Calculated properties

Na2LiTaO4 (Cm)
functional: SevenNet-l3i5 (machine-learned potential)
compression modulus: 61 GPa

SnGeO4 (I-4m2), at 5 GPa
functional: HSE06
calculated smallest valence-to-conduction band gap at the same k-point: 4.093 eV

niobium vanadium gallium carbide Nb3VGa2C2 (No. 156)
functional: TPSS
DOS near E_F (about ±0.2 eV): 0.487 states/eV per atom

Ga4NPAs2 (Amm2)
functional: vdW-DF
DOS near E_F (about ±0.2 eV): 0.088 states/eV per atom